[DFT-r2SCAN] InZr2TiN5 (Cm): magnetization M = 0.00 μB/atom
[DFT-r2SCAN] Sr3Cu2Se4 (P-1), no spin: crystallographic density D_x = 4.85 g/cm^3, cohesive energy = 4.13 eV per atom, density of states at the Fermi level = 0.276 per eV per atom
[r2SCAN+U] Sr3Ca5Mn8O24 (Pmc21): G = 115 GPa, Young's modulus E = 287 GPa
[DFT-HSE06] NaSrRuTcO6 (R3): computed VBM–CBM gap = 0.93 eV
[r2SCAN+rVV10] YGaMoO6 (P21/c): crystallographic density D_x = 4.44 g/cm^3, ΔE vs. competing phases = 81 meV/atom, cohesive energy = 6.02 eV per atom
[r2SCAN+U, by a search for non-collinear orders] CsFe3W2O11 (P321): total magnetic moment allowing for noncollinear order = 0.00 μB per formula unit
[r2SCAN+rVV10] Sn2GeAs4 (P-1): formation energy per atom = -0.05 eV per atom
[DFT-r2SCAN] Ca2La7Ni3N9 (C2/m), (010) surface: work function Φ = 2.37 eV
[r2SCAN+rVV10] Bi3NbO5 (P-1): crystallographic density D_x = 8.25 g/cm^3, ΔE vs. competing phases = 67 meV/atom, cohesive energy = 4.94 eV per atom, density of states at the Fermi level = 0.09 per eV per atom
[r2SCAN+rVV10] CoTiW2S6 (P63): largest atomic magnetic moment = 2.13 μB, saturation magnetisation μ_0M_s = 0.00 T, abs(P(E_F)) = 0.00 %, energy of the lowest non-ferromagnetic order relative to the ferromagnetic state = -25 meV per magnetic atom
[r2SCAN linear response] La2Cu2O5 (Pbam): magnon velocity v_m calculated by the linear-response method = 173.2 km/s
[DFT-r2SCAN] LaGaWO6 (Pna21): formation energy per atom = -2.74 eV per atom
[DFT-r2SCAN] TiNb4S8 (P63/mmc): average volume per atom = 18.3 Å³/atom
[DFT-r2SCAN] La2FeSi4 (Amm2): largest atomic magnetic moment = 2.19 μB, saturation magnetisation μ_0M_s = 0.00 T, abs(P(E_F)) = 0.00 %, energy of the lowest non-ferromagnetic order relative to the ferromagnetic state = -12 meV per magnetic atom
[r2SCAN+rVV10] V3MnCo4 (Im-3m): largest atomic magnetic moment = 3.16 μB, saturation magnetisation μ_0M_s = 1.20 T, abs(P(E_F)) = 69 %, energy of the lowest non-ferromagnetic order relative to the ferromagnetic state = 79 meV per magnetic atom
[HSE06+D3] Ti8OsCu2Te (P-1): crystallographic density D_x = 7.59 g/cm^3